formula, space group, case, functional, remark, result
Y-Sc-Au compound YScAu, "I4mm, No. 107", -, r²SCAN, -, electronic density of states near the Fermi level (within about 0.2 eV) 1.395 states/eV per atom; ⟨v_F⟩ 2.374 10⁵ m/s; ħω_p (directional average) 3.247 eV; in-plane Drude plasma frequency 3.382 eV; intraband plasma energy for polarisation parallel to the c axis 2.959 eV; orientationally averaged ρλ figure of merit 16.20 10⁻¹⁶ Ω m²
B19 TiPt, Pmma, "+4.5% uniaxial strain along [001], other dimensions held", PBEsol, -, lowest zone-center optical phonon frequency (negative if imaginary) 63.36 cm^-1
Ge7 S1 Te6, "R-3m, No. 166", -, revPBE0+SOC, -, calculated band gap 0.81 eV
As1 B4 N2 P1, "P3m1, No. 156", -, PBEsol, -, electronic density of states near the Fermi level (within about 0.2 eV) 0.037 states/eV per atom; G_Hill 151.9 GPa; Hill-averaged Young's modulus 364.8 GPa; elastic stiffness constant C11 358.4 GPa; elastic stiffness constant C12 109.1 GPa; elastic stiffness constant C13 77.71 GPa
Li-Rh-In compound LiRh2In, "Fm-3m, No. 225", -, GAM, -, volume per atom 15.7 Å3/atom
barium lanthanum niobium oxide (Ba2LaNbO6), "C2/m, No. 12", under uniaxial strain of -1% in the [100] direction, PET-MAD-S 1.6 (machine-learned potential), without LO-TO splitting, ω_max(Γ) 749 cm^-1
barium tantalum nitride (BaTaN2), "R-3m, No. 166", -, HSE06, -, elastic stiffness constant C13 89.80 GPa; elastic stiffness constant C33 344.0 GPa; elastic stiffness constant C44 117.4 GPa; Poisson's ratio (Hill) 0.224; longitudinal sound velocity v_l (polycrystalline) 5.827 km s⁻¹; polycrystalline transverse sound velocity 3.476 km s⁻¹
Be1 Hg4 S4 Te1, "R3m, No. 160", -, HSE06, -, calculated band gap 0.00 eV
Br5 Cl1 Cs2 Sn1, "I4mm, No. 107", -, LDA, -, enthalpy of formation -1.61 eV atom⁻¹
Ti2Ir, I4/mcm, on the lattice of Zr2Ir, GAM, without LO-TO splitting, ω_max(Γ) 164 cm^-1
gallium aluminum phosphide (GaAl2P3), "P3m1, No. 156", 0.5 GPa, PBEsol, -, volume per atom 20.2 Å3/atom
CaCu4As2, R-3m, +2.25% shear strain between [0001] and [1-100], HISS, -, calculated band gap 0.00 eV